Calculated properties

1. orthorhombic intermetallic Nb3Mn (space group Cmmm): HSE03 density of states within about 0.2 eV of the Fermi energy 0.719 states/eV per atom, average v_F 5.241 10⁵ m/s
2. Hf2WGa3 (space group R-3m), on the lattice of Hf2WAl3: r2SCAN+SOC density of states within about 0.2 eV of the Fermi energy 0.471 states/eV per atom